With PET-OMat-S (machine-learned potential), we obtain for ordered Hg₀.₅Cd₀.₅Te₀.₅Se₀.₅ (#123) an elastic stiffness c44 of 17.82 GPa, a polycrystalline Poisson's ratio ν (Hill average) of 0.318, an aggregate compressional wave velocity VP of 3.148 km/s, an aggregate shear-wave velocity VS of 1.626 km/s and an elastic Debye temperature θD of 181.5 K.
With SevenNet-0 (machine-learned potential), we obtain for Cs2SnH5F (I4mm) an elastic stiffness c44 of 7.63 GPa, a polycrystalline Poisson's ratio ν (Hill average) of 0.263, an aggregate compressional wave velocity VP of 2.463 km/s, an aggregate shear-wave velocity VS of 1.396 km/s and an elastic Debye temperature θD of 170.2 K.
Calculations on BaSnCl₄ (#123) with PET-MAD-S 1.6 (machine-learned potential) yield an elastic stiffness c44 of 5.76 GPa, a polycrystalline Poisson's ratio ν (Hill average) of 0.367, an aggregate compressional wave velocity VP of 3.804 km/s, an aggregate shear-wave velocity VS of 1.744 km/s and an elastic Debye temperature θD of 188.3 K.
Calculations on Ti₅In₄Ge (#123) with MACE-MPA-0 (machine-learned potential) yield an elastic stiffness c44 of 75.72 GPa, a polycrystalline Poisson's ratio ν (Hill average) of 0.300, an aggregate compressional wave velocity VP of 4.893 km/s, an aggregate shear-wave velocity VS of 2.617 km/s and an elastic Debye temperature θD of 329.7 K.
With PET-OMat-S (machine-learned potential), we obtain for Sr₂IrPtSi₂ (#115) an elastic stiffness c44 of 25.45 GPa, a polycrystalline Poisson's ratio ν (Hill average) of 0.257, an aggregate compressional wave velocity VP of 3.968 km/s, an aggregate shear-wave velocity VS of 2.269 km/s and an elastic Debye temperature θD of 258.5 K.
Calculations on VNiGa (#194) with PET-OMat-S (machine-learned potential) yield an elastic stiffness c44 of 56.03 GPa, a polycrystalline Poisson's ratio ν (Hill average) of 0.310, an aggregate compressional wave velocity VP of 5.800 km/s, an aggregate shear-wave velocity VS of 3.046 km/s and an elastic Debye temperature θD of 433.6 K.
Calculations on HfMoS₂Te₂ (#187) with rev-vdW-DF2 yield an elastic stiffness c44 of 10.97 GPa and a polycrystalline Poisson's ratio ν (Hill average) of 0.268.
With PET-MAD-S 1.6 (machine-learned potential), we obtain for SrMgAg₅ (#119) an elastic stiffness c44 of 19.28 GPa, a polycrystalline Poisson's ratio ν (Hill average) of 0.319, an aggregate compressional wave velocity VP of 3.528 km/s, an aggregate shear-wave velocity VS of 1.818 km/s and an elastic Debye temperature θD of 220.6 K.
Calculations on Pd₂AgSn (#123) with MACE-MPA-0 (machine-learned potential) yield an elastic stiffness c44 of 44.96 GPa, a polycrystalline Poisson's ratio ν (Hill average) of 0.363, an aggregate compressional wave velocity VP of 3.838 km/s, an aggregate shear-wave velocity VS of 1.780 km/s and an elastic Debye temperature θD of 230.7 K.
Calculations on InGaAlAs₃ (#156) with PBEsol yield an elastic stiffness c44 of 30.06 GPa, a polycrystalline Poisson's ratio ν (Hill average) of 0.273, a Vickers hardness (empirical model) of 5.190 GPa, an aggregate compressional wave velocity VP of 4.733 km/s, an aggregate shear-wave velocity VS of 2.644 km/s and an elastic Debye temperature θD of 301.5 K.
With PET-OMat-S (machine-learned potential), we obtain for ScNi₃Ga₂ (#194) an elastic stiffness c44 of 52.61 GPa, a polycrystalline Poisson's ratio ν (Hill average) of 0.309, an aggregate compressional wave velocity VP of 5.385 km/s, an aggregate shear-wave velocity VS of 2.829 km/s and an elastic Debye temperature θD of 393.3 K.
With PBEsol, we obtain for ordered Hf₀.₈Zr₀.₂Ag (#123) an elastic stiffness c44 of 67.96 GPa and a polycrystalline Poisson's ratio ν (Hill average) of 0.400.
Calculations on ordered Cd₀.₇₅Hg₀.₂₅Se (#160) with PET-MAD-S 1.6 (machine-learned potential) yield an elastic stiffness c44 of 12.43 GPa, a polycrystalline Poisson's ratio ν (Hill average) of 0.363, an aggregate compressional wave velocity VP of 3.318 km/s, an aggregate shear-wave velocity VS of 1.540 km/s and an elastic Debye temperature θD of 167.9 K.
With PET-OMat-S (machine-learned potential), we obtain for ordered Hf₀.₅Ti₀.₅SiC₂ (#156) an elastic stiffness c44 of 37.14 GPa, a polycrystalline Poisson's ratio ν (Hill average) of 0.324, an aggregate compressional wave velocity VP of 6.898 km/s, an aggregate shear-wave velocity VS of 3.519 km/s and an elastic Debye temperature θD of 504.7 K.
With PET-OMat-S (machine-learned potential), we obtain for Ni6In2SnSb (P-6m2) an elastic stiffness c44 of 44.51 GPa, a polycrystalline Poisson's ratio ν (Hill average) of 0.332, an aggregate compressional wave velocity VP of 4.618 km/s, an aggregate shear-wave velocity VS of 2.317 km/s and an elastic Debye temperature θD of 308.1 K.
Calculations on OsPt₆Ni (#123) with PBEsol yield an elastic stiffness c44 of 133.9 GPa, a polycrystalline Poisson's ratio ν (Hill average) of 0.337, an aggregate compressional wave velocity VP of 4.618 km/s, an aggregate shear-wave velocity VS of 2.291 km/s and an elastic Debye temperature θD of 315.0 K.
Calculations on Nb₃VSi₂Sn₂ (#187) with PET-OMat-S (machine-learned potential) yield an elastic stiffness c44 of 125.8 GPa, a polycrystalline Poisson's ratio ν (Hill average) of 0.270, an aggregate compressional wave velocity VP of 5.679 km/s, an aggregate shear-wave velocity VS of 3.188 km/s and an elastic Debye temperature θD of 397.0 K.
Calculations on Lu₄AuCu₂Ga (#166) (on the lattice of Sc4AuCu2Ga) with MACE-MPA-0 (machine-learned potential) yield an elastic stiffness c44 of 48.58 GPa, a polycrystalline Poisson's ratio ν (Hill average) of 0.319, an aggregate compressional wave velocity VP of 4.066 km/s, an aggregate shear-wave velocity VS of 2.094 km/s and an elastic Debye temperature θD of 264.6 K.
With r2SCAN, we obtain for Sb₂AlP₂As (#139) an elastic stiffness c44 of 39.17 GPa, a polycrystalline Poisson's ratio ν (Hill average) of 0.221, an aggregate compressional wave velocity VP of 5.455 km/s, an aggregate shear-wave velocity VS of 3.264 km/s and an elastic Debye temperature θD of 391.2 K.
With SevenNet-0 (machine-learned potential), we obtain for InGa4Al2N7 (R3m) an elastic stiffness c44 of 70.37 GPa, a polycrystalline Poisson's ratio ν (Hill average) of 0.297, a Vickers hardness (empirical model) of 12.60 GPa, an aggregate compressional wave velocity VP of 7.327 km/s, an aggregate shear-wave velocity VS of 3.935 km/s and an elastic Debye temperature θD of 571.2 K.
Calculations on chalcopyrite-type CuPN₂ with PET-OMAD-S (machine-learned potential) yield an elastic stiffness c44 of 114.8 GPa, a polycrystalline Poisson's ratio ν (Hill average) of 0.306, an aggregate compressional wave velocity VP of 8.045 km/s, an aggregate shear-wave velocity VS of 4.256 km/s and an elastic Debye temperature θD of 670.0 K.
Calculations on Ta₄Nb₄Mo (#139) with PET-OMat-S (machine-learned potential) yield an elastic stiffness c44 of 11.11 GPa, a polycrystalline Poisson's ratio ν (Hill average) of 0.447, an aggregate compressional wave velocity VP of 4.147 km/s, an aggregate shear-wave velocity VS of 1.289 km/s and an elastic Debye temperature θD of 167.0 K.
Calculations on FeCoF₆ (#148) with CHGNet 0.3.0 (machine-learned potential) yield an elastic stiffness c44 of 28.17 GPa, a polycrystalline Poisson's ratio ν (Hill average) of 0.209, an aggregate compressional wave velocity VP of 4.025 km/s, an aggregate shear-wave velocity VS of 2.441 km/s and an elastic Debye temperature θD of 341.0 K.
Calculations on ordered ZnS₀.₆₂₅Se₀.₂₅Te₀.₁₂₅ (#156) with Stillinger-Weber (force field) yield an elastic stiffness c44 of 28.02 GPa, a polycrystalline Poisson's ratio ν (Hill average) of 0.341, an aggregate compressional wave velocity VP of 5.556 km/s, an aggregate shear-wave velocity VS of 2.727 km/s and an elastic Debye temperature θD of 326.1 K.